orthorhombic Rh4BeSi2 (space group #62) by DFT (r2SCAN) => net spin moment 0.00 μB/atom
rhombohedral V2W2O11 (space group #166) by r2SCAN+U => net spin moment 0.00 μB/atom
cubic DyBi (space group #225) by r2SCAN+rVV10 (remark: 4f moments left out) => net spin moment 0.00 μB/atom
trigonal Sc4TiGe2Nb2N10 (space group #164) by DFT (r2SCAN) => net spin moment 0.00 μB/atom
orthorhombic ZnAlRhO4 (space group #74) by DFT (r2SCAN) => net spin moment 0.00 μB/atom
Ti2Nb2W2Zn (space group I4mm) by DFT (LDA) => net spin moment 0.00 μB/atom
rhombohedral ordered K0.5Na0.5SbO3 (space group #148) by DFT (r2SCAN) => net spin moment 0.00 μB/atom
tetragonal MnGa2Ge (space group #136) by DFT (r2SCAN) => net spin moment 0.00 μB/atom
Cs3MnO4 (space group I-42m) by r2SCAN+U (remark: the magnetic order is undecided) => net spin moment 0.25 μB/atom
cubic Ni3GaB (space group #221) by DFT (r2SCAN) => net spin moment 0.00 μB/atom
Mg2AgB3 (space group P-3m1) by DFT (r2SCAN) => net spin moment 0.00 μB/atom
cubic CsRbTlAsTe3 (space group #198) by r2SCAN+rVV10 => net spin moment 0.00 μB/atom